Calculated properties

[DFT-r2SCAN] TaCoB [Pmmn]: DOS(EF) (with SOC) = 0.29 per eV per atom, E_coh (SOC) = 6.72 eV atom⁻¹
[DFT-r2SCAN] AgPd4Ba2Sb3 [P-4m2, tetragonal]: Sb 5s orbital occupancy per atom = 1.7, mean energy of the filled antimony 5s states measured from the Fermi level = -9.57 eV, Sb 5p orbital occupancy per atom = 3.8, mean energy of the filled antimony 5p states measured from the Fermi level = -2.94 eV
[DFT-r2SCAN] scandium(III) tellurite [P63/m, hexagonal]: conduction-band density-of-states effective mass = 3.6 mₑ, effective density of states in the conduction band at 300 K = 1.7e+20 per cm³, CB1–CB2 separation = 0.42 eV, hole eff. mass = 8.3 mₑ, density-of-states mass md* for holes = 16 mₑ, valence-band effective DOS at 300 K = 1.6e+21 per cm³
[DFT-r2SCAN] Ti3MoZn [Cmcm]: R(450 nm) = 57 %, R(550 nm) = 60 %, R(633 nm) = 62 %, R(650 nm) = 62 %
[DFT-r2SCAN] ScBiNa2S4 [P2/m, monoclinic]: electron effective mass m* = 1.10 mₑ
[r²SCAN+rVV10] ZnMoTeO6 [P21212]: elastic constant C44 = 19.9 GPa, elastic constant C55 = 21.8 GPa, elastic constant C66 = 51.1 GPa
[DFT-r2SCAN] Hf12In3Bi [P4/mmm]: interband contribution to ε2 at 3 eV = 14, interband contribution to ε2 at 5 eV = 8.4
[DFT-r2SCAN] InFrO2 [I-42d, tetragonal]: in-plane (ab) electron effective mass = 0.29 mₑ, c-axis electron effective mass = 0.30 mₑ
[r²SCAN+rVV10] PaKRb2S4 [P2/m, monoclinic]: ΔEf = -1.70 eV atom⁻¹
[r²SCAN+U shifted to the HSE06 gap] VBaF6 [P-1, triclinic]: direct absorption onset at α = 1 μm⁻¹ = 3.45 eV, calculated absorption edge offset above Eg = 0.16 eV, direct absorption onset at α = 10 μm⁻¹ = 6.19 eV, direct absorption coefficient at 589 nm = 0.00 per μm, ideal PCE at 0.5 μm absorber thickness (direct transitions only) = 0.6 %
[DFT-r2SCAN] AlZrSb2 [Amm2, orthorhombic]: shear modulus of elasticity = 50.2 GPa, modulus of elasticity = 125 GPa, Poisson coefficient = 0.24, theoretical density = 6.53 g/cc, bulk modulus (K) = 81.4 GPa, elastic anisotropy index Aᵁ = 0.59
[r²SCAN+rVV10] C6H18I4N2Pb [P21/c, monoclinic]: calculated minimum direct band gap with spin-orbit coupling = 1.75 eV
[DFT-r2SCAN] IrNiTa [C2/m, monoclinic]: Ta 5d orbital occupancy per atom = 3.9, mean energy of the filled tantalum 5d states measured from the Fermi level = -3.57 eV, Ni 3d orbital occupancy per atom = 8.8, mean energy of the filled nickel 3d states measured from the Fermi level = -2.10 eV, Ir 5d orbital occupancy per atom = 7.9, mean energy of the filled iridium 5d states measured from the Fermi level = -3.81 eV
[DFT-r2SCAN] PdFeSc2 [P4/mmm, tetragonal]: electric field gradient (EFG) Vzz at palladium nuclei = -5.33 ×10²¹ V/m², EFG asymmetry parameter η at the Pd site = 0.00, magnitude of CQ(Pd) = 85.0 MHz, Pd NQR frequency ν_NQR (highest line) = 25.5 MHz
[DFT-HSE06] Pt2PdAgO6 [Cmmm, orthorhombic]: largest magnitude of the magnetisation integrated over one Ag-centred atomic sphere = 0.44 μB, largest magnitude of the magnetisation integrated over one O-centred atomic sphere = 0.24 μB
[DFT-r2SCAN] ScTb3Na4S8 [R-3m, rhombohedral]: closest Sc–S contact distance = 2.65 Å, closest Tb–S contact distance = 2.74 Å, closest Na–S contact distance = 2.88 Å